Simulation summary

Calculations on InAlO3 (P63/mmc) (-0.5% uniaxial strain along [0001]) with GGA-PBEsol yield a strain energy of 0.234 meV per atom and a uniaxial stress (tension positive) of -1.161 GPa.